DFT results

Crystal & Space group & System & Method & Remark & Result \\
\hline
AlIn$_3$P$_3$Sb & Pmm2 & +3% biaxial strain in (100), no Poisson relaxation & HSE06 & without LO-TO splitting & ω$_{max}$(Γ) 352 cm⁻¹ \\
SrPdSb & P63/mmc & - & PBEsol & - & atomic volume 26.5 Å³ per atom \\
PtF$_3$ & R$\bar{3}$c & - & HSEsol & doubtful: it relaxed to a cell whose proportions differ from the given one's by over 8% & computed band gap 0.00 eV \\
Sr$_2$NI & P6$_3$/mmc & at 0.5 gigapascals & HSE06 & - & computed min. direct gap 3.000 eV \\